Calculated properties

| formula | symmetry | case | theory | remark | result |
|---|---|---|---|---|---|
| amorphous phase of In-Ga-Zn-O with 1:3:2 cation stoichiometry | - | Zn atom (bonded to 4 O; 3.67 Å from the defect) at interstitial H (charge -1; as H on metal; nearest metals Zn at 1.7 Å, Zn at 1.7 Å, Ga at 2.6 Å, Ga at 3.0 Å and Zn at 3.6 Å) | LAK on r2SCAN geometries | such values missed their lab check; a learned potential made the glass; usually not the lowest form at this charge | quadrupole coupling C_Q of ⁶⁷Zn 25.0 MHz |
| Zn solute at the Σ9(114)[1$\bar{1}$0] STGB in fcc Ir | - | one solute atom per 1.25 nm² | DFT (r2SCAN) | not checked against measurements; the parted cell's thin grains changed as it relaxed | free-surface segregation energy from a substitutional site in bulk Ir (negative if bound) (solute at its most stable site on either fracture surface) -1.29 eV |
| amorphous phase of In-Ga-Zn-O with 5:1:6 cation stoichiometry | - | O atom (bonded to 2 In and 1 Zn; 3.92 Å from the defect) at an O vacancy holding two H (charge 0; as one H on metal and a hydroxyl; the missing O was bonded to 2 In and 1 Ga; nearest metals Ga at 1.9 Å, In at 2.3 Å, In at 2.5 Å, Zn at 3.2 Å and Zn at 3.8 Å) | DFT (r2SCAN) | such values missed their lab check; a learned potential made the glass; it may ionize in a larger cell; the sign means little, as η is near 1 | quadrupole coupling C_Q of ¹⁷O 4.68 MHz; field-gradient asymmetry η 0.91 |
| Si_3≡Si• defect near the interface of SiO$_{2}$ on Si-strained Si$_{0.75}$Ge$_{0.25}$(001) | - | 0.8 Å into the Si0.75Ge0.25 from interface 2, total charge 0, reaction: Si• + HCl → Si-Cl + H | RPBE | one path at one site in one model; not checked against measurements | reaction energy from separated reactants to separated products 1.78 eV |
| amorphous In-Ga oxide (In:Ga = 3:1) | - | O atom (bonded to 3 In; to 4 In without the defect; 2.73 Å from the defect) at an O vacancy holding one H (charge -1; as H on metal; the missing O was bonded to 4 In; nearest metals In at 1.7 Å, In at 2.3 Å, In at 2.4 Å, In at 2.7 Å and In at 3.2 Å) | LAK on r2SCAN geometries | such values missed their lab check; a learned potential made the glass; it may ionize in a larger cell; metals trap two of the electrons, and in HSE06 such forms are almost never as stable as charge +1; the sign means little, as η is near 1 | quadrupole coupling C_Q of ¹⁷O -2.71 MHz |
| β-Si$_{3}$N$_{4}$(0001) terminated with 6.0 NH$_{2}$/nm² and 6.0 NH/nm² | - | etch step (*N)2(*NH)Si(NH2) + HF(g) + H2O(g) → (*N)(*NH)SiF(NH2) + *NH + H2O(g) (HF breaking the Si-N back bond (to *N), with H2O as the proton's relay), 1.50 nm² cell | ωB97M-V//r2SCAN+rVV10 with a CCSD(T) cluster correction | not checked against measurements | co-adsorption energy of both molecules before reaction (negative if bound) -1.28 eV; reaction energy (from the separated reactants to the separated products) 0.71 eV; reaction energy (from the separated reactants to the adsorbed products, before desorption) 0.20 eV |
| gas-phase ligand exchange Ti(N(CH3)2)3Cp + Zn(C2H5)2 → Ti(N(CH3)2)2(C2H5)Cp + Zn(N(CH3)2)(C2H5) | - | - | PW6B95-D3(BJ)//ωB97X-D3(BJ) | not checked against measurements | reaction enthalpy at 298 K 56.1 kJ/mol |
| ZrSi$_{2}$ (zirconium silicide) | #63 | solute Au atoms, rich limits set by the pure elements or spontaneous vacancies, ignoring other compounds | RPBE on r2SCAN geometries | the same calculation in r2SCAN missed its lab check | equilibrium activation energy of diffusion by Zr vacancies, from its most stable site (Zr-rich) 10.87 eV; equilibrium activation energy of diffusion by Si vacancies, from its most stable site (Zr-rich) 1.43 eV; equilibrium activation energy of diffusion by Zr vacancies, from its most stable site (Si-rich) 6.72 eV; equilibrium activation energy of diffusion by Si vacancies, from its most stable site (Si-rich) 2.26 eV |
| the reaction N2O* → N2* + O* on Mo(110) precovered with 1.7 C6H6 per nm² | - | 1.75 nm² cell | r2SCAN+rVV10//rev-vdW-DF2 | the same calculation in rev-vdW-DF2 missed its lab check on clean surfaces' barriers | reverse activation barrier from the separately adsorbed products 3.51 eV; energy of the transition state relative to the gas-phase reactant -3.20 eV |
| monolayer NbOBr$_{2}$ in the NbOI$_{2}$ structure | - | at +2% strain along the halogen-bridged axis with the other axis held, relaxed from a polar start | DFT (LDA) | not checked against measurements; it has no polar well | computed band gap 0.58 eV |
| amorphous phase of In-Ga-Zn-O with 2:1:1 cation stoichiometry | - | In atom (bonded to 5 O and 1 H; to 6 O without the defect; 1.94 Å from the defect) at an O vacancy holding one H (charge +1; as H on metal; the missing O was bonded to 3 In; nearest metals In at 1.9 Å, In at 2.1 Å, In at 2.3 Å, In at 3.1 Å and Ga at 3.3 Å) | DFT (r2SCAN) | such values missed their lab check, which had only other elements; a learned potential made the glass | quadrupole coupling C_Q of ¹¹⁵In -68 MHz; field-gradient asymmetry η 0.52 |
| Ge–Ge bond scission in the Ge model cluster GeH$_{2}$(GeH$_{3}$)–GeH$_{3}$ by F⁻(aq) | - | 1 further explicit water, etchant at 1 mol/L, direct path with no adduct | LC-ωPBE-D3(BJ)/SMD//B3LYP-D4 | this method missed its lab check; the change with temperature is unreliable; with so few waters the barrier may be far off; ωB97M-V's barriers for Ge and SiGe are far above those from measured etch rates | log10 of the Eyring rate per bond in s⁻¹ (80 °C, 1 mol/L of etchant) -8.6 |